DFT results

Within HSE06, In$_{3}$Ga$_{3}$NPSb$_{4}$ in Pmm2 is found to have a D(E) averaged from about 0.4 eV below to about 0.4 eV above E$_{F}$ of 0.085 states/eV per atom. Co$_{2}$PtNiAl$_{2}$ in P4mm was studied in PET-OMat-S (machine-learned potential), where its E$_{form}$ equals -0.4 eV per atom.